First-principles data

Formula & Space group & Method & E_g (PBEsol, f bands excluded, Hubbard-I valence) [eV] \\
\hline
EuMn2AsN & Cmcm & GGA-PBEsol & 0.0 \\